First-principles data

Formula  Space group  Theory  Result
VMn$_2$S$_6$  C2/m, no. 12  r2SCAN+rVV10  maximum local spin magnetic moment μ$_{spin}$ within a sphere 2.80 μ_B
Bi$_2$TmO$_4$Cl  P4/mmm, no. 123  r2SCAN meta-GGA  bulk modulus 80 GPa